LDA gives a sheet of orthorhombic ordered InBr0.5I0.5 (Amm2) (2 layers thick) an electron effective mass of 0.19 m₀. PBEsol gives orthorhombic ordered HfSi0.5Ge0.5O4 (Immm) an electron effective mass of 0.40 m₀. GLLB-SC gives a sheet of β-gallium(II) sulfide (P63/mmc) (2 layers thick) an electron effective mass of 0.55 m₀. PBE+D3(BJ) gives a sheet of rhombohedral hafnium nitride iodide (R-3m) (1L) an electron effective mass of 0.73 m₀. PBEsol predicts that monoclinic Cd2MgS3 (Cm) (remark: doubtful: it relaxed to a cell whose proportions differ from the given one's by over 8%) has an electron effective mass of 0.18 m₀. r²SCAN gives monoclinic In3Sc2YN6 (C2/m) (remark: doubtful) an electron effective mass of 0.22 m₀. PBEsol gives tetragonal SnZrHf2O8 (I-42m) an electron effective mass of 0.85 m₀. revPBE gives trigonal AlGaInP3 (P3m1) an electron effective mass of 0.12 m₀. r²SCAN gives tetragonal LaSi2NbO8 (I-4m2) (remark: doubtful) an electron effective mass of 5.81 m₀. LDA predicts that wurtzstannite MnCu2GeS4 (remark: doubtful: the gap is so narrow that the bands may be inverted) has an electron effective mass of 1.35 m₀. r²SCAN gives monoclinic In4GaB3Al2Sb10 (C2) (remark: doubtful: the gap is so narrow that the bands may be inverted) an electron effective mass of 0.04 m₀. PBE predicts that triclinic Au2AgRb3C6N6 (P-1) has an electron effective mass of 0.81 m₀. PBEsol predicts that monoclinic VNbAg6O8 (C2) (remark: doubtful) has an electron effective mass of 1.58 m₀. mBJ gives monoclinic InAlSc4N6 (C2/m) an electron effective mass of 0.53 m₀. PW91 predicts that rhombohedral Al2ScGaO6 (R3) has an electron effective mass of 0.46 m₀. PBE predicts that triclinic ordered Al0.5In0.5P3O9 (P1) has an electron effective mass of 0.73 m₀.